- Ba2PtSn3 in Fmmm, No. 69: DFT-r2SCAN electric field gradient V_zz at Pt 21.9 ×10²¹ V/m², η_Q(Pt) 0.04